## Si-terminated fluorite NiSi2(111) / 7 atomic planes of Ti-terminated rock-salt TiN(111) / Si-terminated fluorite NiSi2(111) junction, lowest layer named first, shared in-plane supercell holding 7:12:7 surface cells, peak strain 1.9%, angle between close-packed rows across the lower interface 11°, across the upper 11°, metal on the two sides in twinned orientations
r²SCAN results
remark: an idealized interface
d_interlayer (bottom NiSi2/TiN): 2.11 Å
minimum Si–N separation across the lower NiSi2/TiN interface: 3.33 Å
minimum Si–Ti separation across the lower NiSi2/TiN interface: 2.40 Å
minimum Ni–Ti separation across the lower NiSi2/TiN interface: 2.96 Å

## bcc Mo(110) / Mo-terminated A15 Mo3Al(001) junction, lowest layer listed first, 14 and 4 surface cells matched, strain within 2.3%, close-packed rows parallel
r²SCAN results
remark: an idealized interface; a lower structure may exist
interlayer distance, lower Mo to upper Mo3Al: 0.45 Å
shortest Mo-Al distance between the lower Mo and the upper Mo3Al: 2.51 Å
shortest Mo-Mo distance (between the lower Mo and the upper Mo3Al): 2.69 Å

## fcc Rh(111) / 1 atomic plane of hcp Ti(0001) / fcc Rh(111) junction, lowest layer named first, shared in-plane supercell holding 16:13:16 surface cells, peak strain 1%, angle between close-packed rows across the lower interface 14°, across the upper 14°, metal on the two sides in twinned orientations
r²SCAN results
remark: an idealized interface
interlayer distance between the lower Rh and Ti: 2.06 Å
shortest Rh-Ti nearest-neighbor distance between the lower Rh slab and the Ti: 2.30 Å

## the CsCl-type NiAl(110) / Al-terminated θ-CuAl2(110) junction, listed from the bottom up, matched at 7:4 surface cells, strained by up to 2.6%, close-packed rows parallel
r²SCAN results
remark: an idealized interface; a lower structure may exist
interlayer spacing (between the lower NiAl and the upper CuAl2): 1.40 Å
shortest Al-Al distance (between the lower NiAl and the upper CuAl2): 2.61 Å
shortest Al–Cu bond length across the NiAl(bottom)/CuAl2(top) interface: 2.49 Å
shortest Ni–Al bond length across the NiAl(bottom)/CuAl2(top) interface: 2.44 Å
shortest Ni–Cu bond length across the NiAl(bottom)/CuAl2(top) interface: 2.49 Å

## the fcc Ir(111) / 7 atomic planes of N-terminated rock-salt TaN(111) / fcc Ir(111) junction, listed from the bottom up, matched at 4:3:4 surface cells, strained by up to 0.7%, each crystal's close-packed rows turned from the last one's by 30° then 30°, the two leads twinned
r²SCAN results
remark: an idealized interface; a lower structure may exist
interlayer separation, TaN to upper iridium: 2.11 Å
d_min(N-Ir) between the TaN and the top Ir: 2.17 Å
d_min(Ta-Ir) between the TaN and the top Ir: 2.43 Å

## hcp Ru(0001) / Ta-terminated rocksalt TaN(111) (11 atomic planes) / hcp Ru(0001), stacking sequence from the bottom, 4:3:4 surface-cell match, coherency strain at most 0.3%, relative azimuthal rotation of close-packed rows between neighbours 30° then 30°
r²SCAN results
remark: an idealized interface
interlayer separation, TaN to upper ruthenium: 2.21 Å
d_min(N-Ru) between the TaN and the top Ru: 3.63 Å
d_min(Ta-Ru) between the TaN and the top Ru: 2.45 Å

## D022 Al3Nb(112) / 7 atomic planes of N-terminated rock-salt TiN(111) / D022 Al3Nb(112) junction, stack listed bottom to top, 3:10:3 surface unit cells, maximum strain 3.1%, twist between close-packed rows of successive crystals 28° then 28°, leads aligned
r²SCAN results
remark: an idealized interface; a lower structure may exist
d_interlayer (bottom Al3Nb/TiN): 1.04 Å
minimum Al–N separation across the lower Al3Nb/TiN interface: 1.93 Å
minimum Al–Ti separation across the lower Al3Nb/TiN interface: 2.84 Å
minimum Nb–N separation across the lower Al3Nb/TiN interface: 2.03 Å
minimum Nb–Ti separation across the lower Al3Nb/TiN interface: 2.85 Å

## junction with 7 monolayers of bcc Ta(110) between two fcc Rh(111) electrodes, stack listed bottom to top, 11:9:11 surface unit cells, maximum strain 0.4%, twist between close-packed rows of successive crystals 5° then 5°, leads aligned
r²SCAN results
remark: an idealized interface
interfacial separation between Ta and the overlying Rh: 2.21 Å
shortest Ta–Rh(upper) distance: 2.59 Å